Calculated properties

r2SCAN+D4 predicts that Zn6Se2STe3 (space group P31m) (remark: doubtful: it includes the strain energy of another functional's geometry) has a mixing enthalpy with respect to P3m1 Zn2SeTe and P3m1 Zn2STe of -1.232 meV per atom.